Computed values

When Pt<sub>2</sub>BiTe<sub>3</sub> in P-3m1 is calculated with r2SCAN+rVV10, the K<sub>0</sub> is 62 GPa.
We ran r2SCAN meta-GGA on Li3Mg2RuO6 in C2/m and found that its electron effective mass along a direction 3° from [100] is 2.2 m0, its electron effective mass along b is 17 m0 and its effective electron mass at 3° to the ab-plane normal is 24 m0.
When PtPd<sub>2</sub>Ir in P4mm is calculated with r2SCAN meta-GGA, the avg. Bader vol. (Ir) is 14.9 Å³, the avg. Bader vol. (Pd) is 14.5 Å³ and the avg. Bader vol. (Pt) is 15.4 Å³.
We ran r2SCAN meta-GGA on Ti2NiP in P21/m and found that its average volume per atom is 13.9 A^3/atom.